| formula | space group | case | method | average volume per atom [A^3/atom] |
|---|---|---|---|---|
| WMoTiSi3 | Amm2 | - | r2SCAN | 14.3 |
| In$_2$AlP$_3$ | P3m1, no. 156 | (11$\bar{2}$0) plane strained biaxially by -1% | PET-OMat-S (machine-learned potential) | 24.1 |